open-framework Si (Si24) [Cmcm], -0.75% biaxial strain in the (001) plane by GGA-PBE -> strain-induced change in total energy 1.475 meV per atom, average in-plane stress (σ_xx + σ_yy)/2 (tensile > 0) -1.426 GPa
CuAu-I-type AsGa2Sb, sheared by +3.38% between the [110] and [001] axes by PET-MAD-S 1.6 (machine-learned potential) -> strain-induced change in total energy 4.062 meV per atom, stress in shear 1.524 GPa
Ti3N2O3 [Cmc21], +0.8% biaxial strain in the (001) plane by PET-OMat-S (machine-learned potential) -> strain-induced change in total energy 1.694 meV per atom, average in-plane stress (σ_xx + σ_yy)/2 (tensile > 0) 2.844 GPa
K2O6BrCl [R3m], +1.2% uniaxial strain along [1-100] by PET-OMAD-S+D3(BJ) (machine-learned potential) -> strain-induced change in total energy 0.231 meV per atom, axial stress under uniaxial loading (tensile positive) 0.399 GPa
Co2Hf3Si3 [Cmcm, no. 63], ε_biax = +2% in the (001) plane by PET-MAD-S 1.6 (machine-learned potential) -> strain-induced change in total energy 11.68 meV per atom, average in-plane stress (σ_xx + σ_yy)/2 (tensile > 0) 6.097 GPa
Mo3W [P2/m, no. 10], ε_[001] = +2.4%, uniaxial by r²SCAN (remark: doubtful) -> strain-induced change in total energy 9.675 meV per atom
GaAlSb2 [C2/m], +1% biaxial strain in the (001) plane by PET-OMAD-S (machine-learned potential) -> strain-induced change in total energy 0.967 meV per atom, average in-plane stress (σ_xx + σ_yy)/2 (tensile > 0) 0.704 GPa
MoSeTe [R3m, no. 160], (0001) plane strained biaxially by +3%, remaining dimensions unchanged by PBE+D3(BJ) -> strain-induced change in total energy 21.50 meV per atom, average in-plane stress (σ_xx + σ_yy)/2 (tensile > 0) 5.189 GPa